Computed values

freestanding (111)-oriented HfO2 thin film 2 cation layers thick, cut from the ferroelectric orthorhombic Pca2_1 phase, polarization along c, 1 F⁻ adsorbed on the positive surface and 1 O replaced by F on the negative surface per 45 Å² cell by one-shot HSE06 on r2SCAN+rVV10 orbitals and geometries (remark: not checked against measurements) => surface energy per unit area (mean of both faces, relative to the crystal and free HF and H2O at 0 K) 0.76 J/m², total energy referenced to the monoclinic (P21/c) bulk crystal and isolated HF and H2O at T = 0 K 603.5 meV per cation, energy of the parent bulk crystal relative to the bulk monoclinic (P21/c) phase 71.9 meV per cation, E(modified film + released H2O) − E(bare film + consumed HF), per pair of charges added to the faces -2.639 eV, ionisation potential shift relative to the clean slab (measured from the bulk valence band maximum, averaged over the two faces) 0.30 eV
a free-standing (101) film of 10 cation layers cut from tetragonal (P42/nmc) Hf0.5Zr0.5O2, indexed on a 3.6 × 3.6 × 5.2 Å cell, Hf and Zr in alternate planes, bare by LDA on r2SCAN+rVV10 geometries (remark: not checked against measurements) => surface energy per unit area (mean of both faces) 1.44 J/m², energy above the bulk monoclinic (P21/c) polymorph 287.6 meV per cation, energy of the parent bulk crystal relative to the bulk monoclinic (P21/c) phase 84.7 meV per cation, absolute electrostatic potential energy difference between the vacuum regions on either side of the slab 0.00 eV
freestanding (112)-oriented tetragonal ZrO2 (P42/nmc) thin film with a thickness of 8 cation layers, indices based on a 3.6 × 3.6 × 5.2 Å unit cell, F substituted for 3 O per 37 Å² on each face, 2 F per O removed by r2SCAN on r2SCAN+rVV10 geometries (remark: not checked against measurements; it may have no barrier to the lower form; only metastable) => surface energy per unit area (mean of both faces, relative to the crystal and free HF and H2O at 0 K) -1.28 J/m², total energy referenced to the monoclinic (P21/c) bulk crystal and isolated HF and H2O at T = 0 K -290.5 meV per cation, substitution energy per O replaced with 2 F, relative to the clean slab, with HF as reactant and H2O as by-product (negative if exothermic) -2.305 eV, absolute electrostatic potential energy difference between the vacuum regions on either side of the slab 0.00 eV